Q: What does r²SCAN give for LaPd6Zn in P4/mmm?
A: The plasma energy is 3.35 eV, the v_F,rms is 3.21 ×10⁵ m/s, the product of resistivity and mean free path is 16.0 ×10⁻¹⁶ Ω m², the minimum plasma frequency is 3.33 eV, the ħω_p (max) is 3.39 eV and the resistivity × MFP along the best axis is 14.7 ×10⁻¹⁶ Ω m².

Task: estimate the HSE result for CoGeF6 in R-3.
Answer: computed minimum vertical gap between the valence and conduction bands 5.23 eV

Q: What does r2SCAN+rVV10 give for scandium(III) telluride in Immm?
A: The m_h* along a is 0.12 m0, the m_h* (∥ b) is 0.32 m0 and the hole effective mass along the c axis is 0.43 m0.

Q: What does r²SCAN give for Sr3Pt7Ag2 in R-3m?
A: The abs. cross section per particle volume (small sphere in water, 400–700 nm) is 19 μm²/μm³ and the abs. cross section per particle volume (small sphere in water, 700–1350 nm) is 4.1 μm²/μm³.